First-principles data

Within DFT (LDA), Zr₂RuNiSi₂ in R3̄m is found to have a formation energy of -0.39 eV atom⁻¹.